Computed values

According to r2SCAN, Y2Fe3Si4 in Ibam has a crystal density of 5.22 g cm⁻³, a cohesion energy of 5.01 eV per atom and a N(E_F) of 0.399 per eV per atom.
According to r2SCAN+rVV10, InC in Immm has a crystal density of 5.64 g cm⁻³, an energy relative to the most stable decomposition products of 805 meV per atom, a cohesion energy of 4.37 eV per atom and a N(E_F) of 0.20 per eV per atom.
At the r2SCAN+U level, NaMg5Ni2O8 in C2/m shows a crystal density of 4.33 g cm⁻³ and an energy relative to the most stable decomposition products of 22 meV per atom.
According to r2SCAN, Mn2CoSi3 in Pnma has a crystal density of 5.61 g cm⁻³, an energy relative to the most stable decomposition products of 121 meV per atom, a cohesion energy of 4.47 eV per atom and a N(E_F) of 0.42 per eV per atom.
At the r2SCAN level, ZrMn2FeRh4Ga2 in C2/m shows a crystal density of 9.32 g cm⁻³, an energy relative to the most stable decomposition products of 71 meV per atom, a cohesion energy of 5.02 eV per atom and a N(E_F) of 0.38 per eV per atom.
At the r2SCAN+rVV10 level, SmAlSF4 in C2/m shows a crystal density of 4.91 g cm⁻³ and an energy relative to the most stable decomposition products of 71 meV per atom.
At the r2SCAN+rVV10 level, BiPd2ZrS6 in P-1 shows a crystal density of 5.09 g cm⁻³, an energy relative to the most stable decomposition products of 152 meV per atom and a cohesion energy of 4.29 eV per atom.
According to r2SCAN+rVV10, In3P2 in Cm has a crystal density of 5.17 g cm⁻³, an energy relative to the most stable decomposition products of 33 meV per atom, a cohesion energy of 3.26 eV per atom and a N(E_F) of 0.08 per eV per atom.
At the r2SCAN level, Cs7(CN)Cl6 in P1 shows a crystal density of 3.85 g cm⁻³, an energy relative to the most stable decomposition products of 22 meV per atom and a cohesion energy of 3.54 eV per atom.
At the r2SCAN level, Ti2TaN2 in C2/m shows a crystal density of 8.82 g cm⁻³, an energy relative to the most stable decomposition products of 11 meV per atom, a cohesion energy of 6.94 eV per atom and a N(E_F) of 0.41 per eV per atom.
At the r2SCAN level, TiVF6 in Fm-3m shows a crystal density of 3.00 g cm⁻³, an energy relative to the most stable decomposition products of -43 meV per atom and a cohesion energy of 5.34 eV per atom.
At the r2SCAN+rVV10 level, MgZrTe3 in P2/m shows a crystal density of 5.67 g cm⁻³, an energy relative to the most stable decomposition products of 95 meV per atom, a cohesion energy of 4.01 eV per atom and a N(E_F) of 0.39 per eV per atom.
According to r2SCAN+U, Ca3V2O7 in Cmc21 has a crystal density of 4.03 g cm⁻³ and an energy relative to the most stable decomposition products of 13 meV per atom.
At the r2SCAN level, CaMn4Al8 in I4/mmm shows a crystal density of 3.81 g cm⁻³, an energy relative to the most stable decomposition products of 16 meV per atom, a cohesion energy of 3.66 eV per atom and a N(E_F) of 0.44 per eV per atom.
At the r2SCAN level, Nb4ReZnSi9 in C2 shows a crystal density of 6.78 g cm⁻³, an energy relative to the most stable decomposition products of 65 meV per atom, a cohesion energy of 5.54 eV per atom and a N(E_F) of 0.36 per eV per atom.
According to r2SCAN, SrFe6Sb in P4/nmm has a crystal density of 6.15 g cm⁻³, an energy relative to the most stable decomposition products of 245 meV per atom, a cohesion energy of 4.09 eV per atom and a N(E_F) of 0.69 per eV per atom.
At the r2SCAN+U level, Ni2MoO6 in P42/mnm shows a crystal density of 5.71 g cm⁻³ and an energy relative to the most stable decomposition products of 134 meV per atom.
At the r2SCAN level, NbAuSn2 in P1 shows a crystal density of 9.46 g cm⁻³, an energy relative to the most stable decomposition products of 107 meV per atom, a cohesion energy of 4.14 eV per atom and a N(E_F) of 0.55 per eV per atom.
According to r2SCAN, GeNb2O5 in Pmmm has a crystal density of 5.63 g cm⁻³, an energy relative to the most stable decomposition products of 279 meV per atom, a cohesion energy of 6.12 eV per atom and a N(E_F) of 0.22 per eV per atom.
According to r2SCAN+rVV10, Ni4OsTa3Te4 in P2/m has a crystal density of 10.70 g cm⁻³, an energy relative to the most stable decomposition products of 55 meV per atom, a cohesion energy of 5.62 eV per atom and a N(E_F) of 0.48 per eV per atom.
According to r2SCAN+U, Ag7Mg7Fe3AlO3F27 in P3 has a crystal density of 4.82 g cm⁻³ and an energy relative to the most stable decomposition products of 40 meV per atom.
According to r2SCAN+rVV10, CoGaSn2Sb3 in P-1 has a crystal density of 6.45 g cm⁻³, an energy relative to the most stable decomposition products of 80 meV per atom, a cohesion energy of 3.38 eV per atom and a N(E_F) of 0.09 per eV per atom.
At the r2SCAN level, Ti4CN3 in Pm-3m shows a crystal density of 5.30 g cm⁻³, an energy relative to the most stable decomposition products of 5 meV per atom, a cohesion energy of 6.82 eV per atom and a N(E_F) of 0.36 per eV per atom.
At the r2SCAN level, ScFe2Si2 in I4/mmm shows a crystal density of 4.92 g cm⁻³, a cohesion energy of 5.08 eV per atom and a N(E_F) of 0.349 per eV per atom.
According to r2SCAN+rVV10, Zn2S3 in P21 has a crystal density of 3.74 g cm⁻³, an energy relative to the most stable decomposition products of 32 meV per atom and a cohesion energy of 3.27 eV per atom.
According to r2SCAN, Y4Rh6PtGe6 in Im-3m has a crystal density of 9.07 g cm⁻³, an energy relative to the most stable decomposition products of 3 meV per atom, a cohesion energy of 5.61 eV per atom and a N(E_F) of 0.32 per eV per atom.
According to r2SCAN, Ti2GeSi in P21/m has a crystal density of 5.32 g cm⁻³, an energy relative to the most stable decomposition products of 15 meV per atom, a cohesion energy of 5.19 eV per atom and a N(E_F) of 0.24 per eV per atom.
At the r2SCAN+U level, CuCo3O4 in I-42m shows a crystal density of 5.47 g cm⁻³ and an energy relative to the most stable decomposition products of 90 meV per atom.
According to r2SCAN+rVV10, Sc2SbS5 in P-1 has a crystal density of 3.41 g cm⁻³, an energy relative to the most stable decomposition products of 76 meV per atom and a cohesion energy of 4.73 eV per atom.
According to r2SCAN, RbK3Na2Al2H12 in P4/nmm has a crystal density of 1.97 g cm⁻³, an energy relative to the most stable decomposition products of 1 meV per atom and a cohesion energy of 2.37 eV per atom.
At the r2SCAN+U level, NiIn3O6 in R3 shows a crystal density of 7.01 g cm⁻³ and an energy relative to the most stable decomposition products of 93 meV per atom.
At the r2SCAN+rVV10 level, Mg2Sc2Te5 in P-3m1 shows a crystal density of 4.39 g cm⁻³ and a cohesion energy of 3.77 eV per atom.